formula, space group, system, method, remark, result
"silicon-doped HfO2, antipolar orthorhombic phase (Pbca), dopant concentration 6.25% of cation sites", -, "Hf30Si2O64 SQS supercell, one configuration, matched to the polar phase's (111) plane at 0% biaxial strain, own lowest-energy orientation", r2SCAN+rVV10, not checked against measurements, shortest cell edge in the pseudocubic setting 4.988 Å; intermediate pseudocubic lattice constant 5.033 Å; longest cell edge in the pseudocubic setting 5.203 Å
bond scission of adsorbed CHNH that gives HCN* and H* on molybdenum (110), -, -, harmonic transition-state theory on optB88-vdW//rev-vdW-DF2, the same calculation in rev-vdW-DF2 missed its lab check on barriers, "log10 of the forward rate constant in s⁻¹ at 200 °C 3.3; log10 of the forward rate constant in s⁻¹ at 300 °C 5.0; log10 of the forward rate constant in s⁻¹ at 400 °C 6.3; log₁₀(k_−1/s⁻¹), reverse step, per site with θ = 1 for each reacting adsorbate, T = 300 °C -1.9"
bare Co(0001), -, "Mo atom (bonded to 2 O and 2 Cl, and to Co of the surface) of intact adsorbed MoO2Cl2, coverage 1.19 per nm²", PBEsol ΔSCF on r2SCAN+rVV10 geometries, "its lab check passed, but had no case like this; partly dissociated, with a bond stretched by over 18%; its calibration, in a metal, may not carry over; at best metastable, as a reacted form is lower; about the mean of a spin-split line; less sure for a transition metal in a compound", "Mo 3d5/2 binding energy (referenced to the Fermi level, calibrated to one measured line) 229.20 eV"
"SiOCN (amorphous, 11 at% H, model formula Si40O40N18C10H14)", -, one HF molecule, transition-state theory on PBE0-D3(BJ) on r2SCAN+rVV10 geometries, "not checked against measurements; the glass is a bond-switching model; for the intact gas, which may also react with the glass; uncertain by an order of magnitude or more; a real film may be far more permeable; in some cells one of the path's saddles is unconfirmed, so the barrier may be too low, or the gas only turns or shifts at the saddle", "log10 P (P in mol m⁻¹ s⁻¹ Pa⁻¹, dilute gas, 200 °C, median of 5 cells) -12.8; log10 P (P in mol m⁻¹ s⁻¹ Pa⁻¹, dilute gas, 400 °C, median of 5 cells) -13.0"
rhombohedral Ni3Pb2S2, R-3m, r2SCAN-relaxed structure, LAK, -, ballistic conductance per unit area across the (0001) plane 0.197 ×10¹⁵ S/m²; ballistic conductance per unit area across the (10-10) plane 0.262 ×10¹⁵ S/m²; ballistic conductance per unit area across the (11-20) plane 0.259 ×10¹⁵ S/m²; ballistic conductance per unit area across the (10-11) plane 0.254 ×10¹⁵ S/m²
gaseous Ti(OMe)4(OH2), -, name: aquatetramethoxotitanium, ωB97M-V//ωB97X-D3(BJ), -, O 2p weight in the hole orbital created by vertical ionization 80 %; H 1s weight in the hole orbital created by vertical ionization 13 %; C 2p weight in the hole orbital created by vertical ionization 5 %; RMS radius of the orbital vacated by vertical ionization 2.4 Å
InGaZnO4 in the amorphous state, -, "O atom (bonded to 1 In, 1 Ga and 1 Zn at 1.82 to 2.12 Å), pristine structure from quench run 8", DFT (r2SCAN), such values missed their lab check; a learned potential made the glass, ¹⁷O quadrupolar coupling constant C_Q 4.51 MHz; quadrupolar asymmetry parameter ηQ 0.66
water-induced Ge–Sn bond scission in aqueous GeH3-SnH3 (a molecular model of GeSn), -, "+3 explicit H2O, pure H2O, direct, no adduct", PBE0-D3(BJ)/SMD//B3LYP-D4, "this method missed its lab check; no saddle was found, so a constrained structure stands in for it; a structure keeps a stray imaginary mode", Gibbs free energy of the first transition state (Ge-O bond formation and Ge-Sn bond cleavage) relative to the separated reactants at 25 °C 135.4 kJ/mol
gas-phase reaction NiCl2(NHMe2) → NiCl2 + HNMe2, -, -, ωB97M-V//PBE0-D3(BJ), "this method missed its lab check; unsure, as CCSD(T) disagrees", reaction enthalpy for bond cleavage at 298 K 137.8 kJ/mol; ΔG_rxn at 298 K and 1 bar 96 kJ/mol; ΔG_rxn at 500 K and 1 bar 66 kJ/mol; ΔG_rxn at 700 K and 1 bar 37 kJ/mol
clean monoclinic ZrO2(-111) surface, -, "O atom (bonded to Mo) of intact adsorbed MoO2Cl2, areal coverage of 0.75 per square nanometer", PBEsol ΔSCF on r2SCAN+rVV10 geometries, "not checked against measurements; at best metastable, as a reacted form is lower", O 1s core-electron binding energy shift (ΔCEBE) relative to O bound to Mo in an isolated MoO2Cl2 molecule -2.50 eV
wurtzite AlN co-doped with Ca (8.33% of cation sites) and Ti (8.33% of cation sites), -, "fully relaxed Al40Ca4Ti4N48 supercell, one special quasi-random structure", DFT-PBEsol, the same calculation in r2SCAN+rVV10 missed its lab check, square of the thickness-mode electromechanical coupling factor kt 9.8 %
tetragonal copper dialuminide, I4/mcm, "sulfur interstitial, S at its preferred site, with 4 Al in its coordination shell", DFT (r2SCAN), -, closest S-Al contact 2.27 Å; d(S–nearest ideal Al site) 1.81 Å
dissociation of adsorbed AlHF2 into adsorbed AlF2 and H on the Al/Ni-terminated NiAl(110) surface, -, -, r2SCAN+rVV10//rev-vdW-DF2, the same calculation in rev-vdW-DF2 missed its lab check, activation energy (Ea) relative to the adsorbed reactant state 0.05 eV; TS energy vs. gas-phase reactant -2.28 eV
2H-aluminum nitride, -, "oxygen interstitial, lowest-energy state along the hop path", DFT-PBEsol, not checked against measurements, "trace of the relaxation volume tensor for q = -2, EF at the VBM 10.2 Å3; relaxation volume of the defect with charge -2, electron chemical potential at the CBM -3.0 Å3"
I atom loss from gaseous SeI2 to form SeI, -, -, ωB97M-V//ωB97X-D3(BJ), not checked against measurements, bond dissociation energy (BDE) at 0 K 1.40 eV
Si dangling bond backed by two C and one N near the nitrided SiO2/4H-SiC(11-20) interface, -, "interface 1, depth 0.7 Å on the 4H-SiC side", hybrid DFT (HSE06), one site in one model; shallow levels aren't counted, most stable defect charge state at the valence-band edge of 4H-SiC 1 e; stable charge state at the CBM of 4H-SiC -1 e